Calculated properties

DFT-HSE06 predicts that Al on Zr's site next to Al on Zr's site in monoclinic ZrO2 in P21/c has a total magnetic moment in charge state 0 of 0 μ_B and a total magnetic moment in charge state -2 of 0 μ_B.
DFT-HSE06 predicts that O vacancy in ceria (CeO2) in Fm-3m (remark: a lower state of v_O(0) may be missing) has a total magnetic moment in charge state 0 of 2 μ_B.
DFT-HSE06 predicts that a Ca substitutional on In in bixbyite indium sesquioxide has a total magnetic moment in charge state 0 of 1 μ_B and a total magnetic moment in charge state -1 of 0 μ_B.
DFT-HSE06 predicts that a defect pair of an interstitial H atom and a F substitutional on O in low quartz (silicon dioxide) has a total magnetic moment in charge state +2 of 0 μ_B, a total magnetic moment in charge state 0 of 0 μ_B and a total magnetic moment in charge state -2 of 0 μ_B.
DFT-HSE06 gives a defect pair of substitutional In and substitutional As in c-elemental silicon a total magnetic moment in charge state 0 of 0 μ_B.
DFT-HSE06 gives a defect pair of interstitial Ga and a Fe substitutional on Ga in hexagonal gallium(III) nitride (remark: Fe_Ga–Ga_i(+1) has rearranged away from the named sites) a total magnetic moment in charge state +1 of 3 μ_B.
DFT-HSE06 gives a defect pair of an interstitial H atom and a Sr substitutional on Hf in ferroelectric orthorhombic hafnium dioxide (remark: the host may rearrange around Sr_Hf–H_i(+1)) a total magnetic moment in charge state +1 of 0 μ_B.
DFT-HSE06 predicts that a defect pair of a S substitutional on O and a Li substitutional on Zn in wurtzite zinc(II) oxide in P63mc has a total magnetic moment in charge state +1 of 0 μ_B and a total magnetic moment in charge state -1 of 0 μ_B.
DFT-HSE06 gives a Hf substitutional on In in monoclinic indium gallium zinc oxide in P2/m (atomically ordered alloy) a total magnetic moment in charge state +1 of 0 μ_B.
DFT-HSE06 gives a defect pair of a Hf substitutional on Al and a Ge substitutional on Al in wurtzite aluminium nitride in P63mc a total magnetic moment in charge state +2 of 0 μ_B, a total magnetic moment in charge state 0 of 0 μ_B, a total magnetic moment in charge state -1 of 1 μ_B and a total magnetic moment in charge state -2 of 0 μ_B.
DFT-HSE06 gives a defect pair of a N substitutional on O and a N substitutional on O in A-lanthanum(III) oxide (remark: N_O–N_O(+4) may not be converged; a level of N_O–N_O may be missing) a total magnetic moment in charge state +4 of 0 μ_B.
DFT-HSE06 predicts that In on Ga's site next to In on Ga's site in beta-Ga2O3 in C2/m has a total magnetic moment in charge state 0 of 0 μ_B.
DFT-HSE06 predicts that a defect pair of a Si-on-N antisite defect and a Hf substitutional on Si in beta-trisilicon tetranitride in P63/m (remark: Hf_Si–Si_N(+3) may not be converged) has a total magnetic moment in charge state +3 of 0 μ_B.
DFT-HSE06 gives a defect pair of an interstitial H atom and an In substitutional on Ga in zinc blende gallium(III) arsenide a total magnetic moment in charge state +1 of 0 μ_B and a total magnetic moment in charge state -1 of 0 μ_B.
DFT-HSE06 predicts that a defect pair of a Ta substitutional on Hf and a Sc substitutional on Hf in monoclinic hafnium zirconate in Pc (atomically ordered alloy) has a total magnetic moment in charge state +1 of 1 μ_B, a total magnetic moment in charge state 0 of 0 μ_B and a total magnetic moment in charge state -1 of 1 μ_B.
DFT-HSE06 predicts that a defect pair of an interstitial H atom and a vacant Al site in α-aluminium oxide in R-3c (remark: the host may rearrange around v_Al–H_i(+2)) has a total magnetic moment in charge state +2 of 2 μ_B.